Measurements on GeTe (R3m) find a formation enthalpy of -33.5 kJ/mol. According to rev-vdW-DF2, germanium(II) telluride (GeTe) (space group Ibam) has a ΔHf of 0.1 eV atom⁻¹.

According to DFT (PBEsol), Hf3TaTi4Si8 (space group Pm) has a ΔHf of -0.8 eV atom⁻¹.

According to revPBE, NaLiTaNbO6 (space group C2) (remark: doubtful: it includes the strain energy of another functional's geometry) has a ΔHf of -2.5 eV atom⁻¹.

At the DFT-LDA level, Ba2ZrTaO6 (space group Fm-3m) shows a ΔHf of -3.7 eV atom⁻¹.

At the DFT (PBE) level, ZrGeO4 (space group I-4m2) shows a ΔHf of -2.4 eV atom⁻¹.

At the MS2 level, a two-dimensional structure of SnPbPt2S3Se5 (remark: doubtful: it includes the strain energy of another functional's geometry) shows a ΔHf of -0.3 eV atom⁻¹.

At the PET-OMat-S+D3(BJ) (machine-learned potential) level, LiPN2 (space group I-42d) shows a ΔHf of -1.0 eV atom⁻¹.

At the DFT (PBEsol) level, Ga3Al3As2Sb4 (space group Cm) shows a ΔHf of -0.2 eV atom⁻¹.

At the DFT (PBEsol) level, Ge2SeTe (space group Cm) shows a ΔHf of -0.2 eV atom⁻¹.

According to SevenNet-l3i5 (machine-learned potential), CoAg2Cu (space group Ama2) has a ΔHf of 0.3 eV atom⁻¹.

At the DFT (PBEsol) level, GaAl5N6 (space group P31m) shows a ΔHf of -1.4 eV atom⁻¹.

At the r2SCAN+D3(BJ) level, In4TeSeS2 (space group Pm) shows a ΔHf of -0.6 eV atom⁻¹.

At the DFT (PBEsol) level, a sheet of Ga4TeSeS2 shows a ΔHf of -0.5 eV atom⁻¹.

At the PBE+D3(BJ) level, a two-dimensional structure of Mo3S4SeTe (space group Cm) (layer number N = 1) shows a ΔHf of -0.7 eV atom⁻¹.

According to r2SCAN meta-GGA, Ce3ZrO8 (space group Pm-3m) (remark: doubtful: it includes the strain energy of another functional's geometry) has a ΔHf of -3.7 eV atom⁻¹.

According to DFT (PBEsol), Sr2ScVO6 (space group I4/m) has a ΔHf of -3.1 eV atom⁻¹.